Simulation summary

Task: estimate the ωB97M-V//ωB97X-D3(BJ) result for the bimolecular gas-phase exchange ZrH2F2 + SiH4 → ZrH3F + SiH3F (remark: not checked against measurements; the saddle lies below the separated products).
Answer: 298 K activation enthalpy for the singlet channel measured from the separated-reactant asymptote 98.2 kJ/mol